Simulation summary

Calculations on NaGaO2 (R-3m) (wavelength: 589) with HSE06 with independent particles yield an absorption coefficient at 589 nm on HSE06's bands of 0 per μm, an electronic permittivity by independent particles on HSE06's bands of 3.06 and a Abbe number on HSE06's bands of 52.4. With HSE06 with independent particles, we obtain for Ti2SrBaO6 (#123) (wavelength: 589) an absorption coefficient at 589 nm on HSE06's bands of 0 per μm, an electronic permittivity by independent particles on HSE06's bands of 4.82 and a Abbe number on HSE06's bands of 19.5. In experiments on Ba0.5Sr0.5TiO3 (alloy, Pm-3m), the electronic permittivity is 5.37 (298 K, square of refractive index, film deposited at 0% OMR, refractive index squared).